{"formula": "hafnium tin oxide (Hf3SnO8)", "sg": "P2", "case": "O vacancy (V_O)", "xc": "the study of a defect (r2SCAN, against HSE06's band edges)", "ΔEf of the defect at midgap under optimal growth conditions for its formation [eV]": 1.86}